Calculated properties

formula; case; method; remark; P_min (q = 0), lowest principal value of the elastic dipole tensor Pij (P > 0 for expansion) [eV]; intermediate eigenvalue of the elastic dipole tensor in charge state 0 (positive for lattice expansion) [eV]; largest eigenvalue of the defect force-dipole tensor at charge 0 (positive when the defect expands the lattice) [eV]
4H-SiC; O in an interstitial position (O_i), in its lowest form at each charge; r²SCAN; not checked against measurements; 2.9; 7.9; 31.6